Computed values

Task: estimate the DFT-PBEsol result for AgTlI2 (I4/mcm) (+0.5% biaxial strain in the (001) plane).
Answer: strain normal to the (001) plane -0.464 %

Task: estimate the DFT-PBE result for TiNbCo4Al2 (P-4m2, tetragonal) (biaxially strained by -1% in the (001) plane).
Answer: strain normal to the (001) plane 1.062 %

Task: estimate the PBE+D3(BJ) result for CaSn2ZnO4 (I4mm) (-1% biaxial strain in the (001) plane).
Answer: strain normal to the (001) plane 1.355 %

Task: estimate the DFT (r2SCAN) result for Ru8CuAl7 (I4/mmm, tetragonal) (biaxially strained by +0.5% in the (001) plane).
Answer: strain normal to the (001) plane -0.475 %

Task: estimate the DFT-PBE result for Cr3P (I-4, tetragonal) (biaxially strained by +1% in the (001) plane) (remark: doubtful).
Answer: strain normal to the (001) plane -0.816 %

Q: What does DFT-PBEsol give for CuAu-ordered Al0.5In0.5As (P-4m2, tetragonal) (biaxially strained by -1.2% in the (001) plane)?
A: The strain normal to the (001) plane is 1.299 %.

Task: estimate the DFT-PBEsol result for KLaTi2O6 (P4/mmm, tetragonal) (biaxially strained by -2.4% in the (001) plane).
Answer: strain normal to the (001) plane 1.919 %

Task: estimate the DFT-PBEsol result for ordered Na0.5Li0.5FeP (P4mm, tetragonal) (biaxially strained by -0.5% in the (001) plane).
Answer: strain normal to the (001) plane 0.543 %

Task: estimate the DFT-PBE result for Hf2ZrTiO8 (P-42m) (-1.5% biaxial strain in the (001) plane).
Answer: strain normal to the (001) plane 1.311 %

Q: What does DFT-PBE give for ordered Ga0.2Al0.8P (I-4m2, tetragonal) (biaxially strained by -1% in the (001) plane)?
A: The strain normal to the (001) plane is 0.945 %.

Task: estimate the DFT-PBE result for HgMnTe2 (P-4m2, tetragonal) (biaxially strained by +1.5% in the (001) plane).
Answer: strain normal to the (001) plane -2.066 %

Task: estimate the DFT-PBE result for Li2FeCoP2 (P-4m2, tetragonal) (biaxially strained by -1% in the (001) plane).
Answer: strain normal to the (001) plane 0.595 %